First-principles data

With PBEsol, we obtain for Bi1 Cl6 Ga1 in R-3, rhombohedral a K0 of 27 GPa.
Calculations on Ag1 Bi1 Br6 Rb2 in Fm-3m, cubic (uniaxial [111] strain of -1%) with PET-OMat-S (machine-learned potential) yield a total energy per atom referenced to zero strain of 0.193 meV atom⁻¹ and an axial stress under uniaxial loading (tensile positive) of -0.166 GPa.
Calculations on Au2 Cu4 Pt1 in Cmmm, orthorhombic with EAM (force field) (remark: doubtful: it relaxed to a cell whose proportions differ from the given one's by over 8%) yield an average volume per atom of 13.7 Å3/atom.
Calculations on Kr in P63/mmc (at 1 GPa) with r²SCAN+D3(BJ) yield an average volume per atom of 39.0 Å3/atom.
With r2SCAN, we obtain for Bi3 La1 Mo4 N12 in C2, monoclinic an average volume per atom of 16.6 Å3/atom.
Calculations on S1 Sc5 Ta4 in I4/mmm, tetragonal with PBEsol yield a K0 of 93 GPa.
Calculations on O6 Sr1 Te1 Zr1 in P312, trigonal with PBEsol yield an average volume per atom of 14.8 Å3/atom.
With PBEsol, we obtain for ZrGeO4 in P4/nbm (-1% biaxial strain in the (001) plane) a total energy per atom referenced to zero strain of 2.877 meV atom⁻¹ and a half-trace of the in-plane stress tensor (compression negative) of -4.561 GPa.
Calculations on Br2 H1 Tl1 in I4/mcm, tetragonal (sheared by +4.5% between the [110] and [001] axes) with LDA yield a computed min. direct gap of 2.415 eV.
Calculations on Ba1 Bi2 O6 Sr2 in I4/mmm, tetragonal with r²SCAN+D3(BJ)-ATM yield an average volume per atom of 18.2 Å3/atom.
Calculations on LiGeBiTe3 in P3m1 with SCAN0 yield a computed bandgap of 1.75 eV.
Calculations on lithium trisilicate in Pbcm, orthorhombic (uniaxial [100] strain of +1.6%, laterally clamped) with r2SCAN yield a total energy per atom referenced to zero strain of 1.071 meV atom⁻¹ and an axial stress under uniaxial loading (tensile positive) of 1.777 GPa.